compound	space group	theory	magnetization M [μB per atom]
tetragonal Pd3TiSr2Sb4	P-4m2	DFT-r2SCAN	0.00
Sr8Al7	P213	DFT-r2SCAN	0.19
orthorhombic GaRh2YGd	Imm2	DFT-r2SCAN	0.00
hexagonal Ti3Se4	P6_3/m	DFT-r2SCAN	0.01
tetragonal Pt9Rh2Ni	P4/mmm	DFT-r2SCAN	0.57
triclinic C12H44Cl2MnN8O10	P-1	r²SCAN+U+rVV10	0.06
tetragonal Ag3Y4	I4/mmm	DFT-r2SCAN	0.34
monoclinic LiFeCO7S	P2_1	r²SCAN+U	0.00
monoclinic PuK2Br6	C2/m	r²SCAN+U	0.00
Zr2TiNi4Sb4	Pm	DFT-r2SCAN	0.00
tetragonal NpRb2O5	P4/mmm	DFT-r2SCAN	0.00
tetragonal Pt4Pd3Mo	I4/mmm	DFT-r2SCAN	0.06
trigonal IrRuMgBa3O9	P-3m1	DFT-r2SCAN	0.00
monoclinic TiCaLiF6	Cc	r²SCAN+U	0.11
orthorhombic UH2Te	Pmmn	DFT-r2SCAN	0.00
NaCdMnCl5	C2/c	r²SCAN+U+rVV10	0.00
triclinic ferric titanate (Fe2TiO5)	P1	r²SCAN+U	0.31
trigonal Mo3CsI3Cl4	P-31c	r²SCAN+U+rVV10	0.00
trigonal OsBiCaO6	P-31c	DFT-r2SCAN	0.11
RbPuSnI6	P312	r²SCAN+U	0.56
FeHf5Te3	Pnma	DFT-r2SCAN	0.13
monoclinic BaAgSe2O6	C2/c	DFT-r2SCAN	0.00
cubic InAuNi4	F-43m	DFT-r2SCAN	0.26
orthorhombic CoPbBr4	Cmcm	r²SCAN+U+rVV10	0.00
rhombohedral NpNa6O6	R-3	r²SCAN+U	0.08
cubic Fe4ScAs12	Im-3	DFT-r2SCAN	0.00
monoclinic UAu2K2Te4	C2/m	r²SCAN+rVV10	0.00
La6CoIn2C	R-3	DFT-r2SCAN	0.00
orthorhombic FeLiP3O9	P2_12_12_1	r²SCAN+U	0.29
cubic SnZnNiCo	F-43m	DFT-r2SCAN	0.36
triclinic UPCl10	P-1	r²SCAN+rVV10	0.08
triclinic PuPbAg2Cl8	P-1	r²SCAN+U	0.00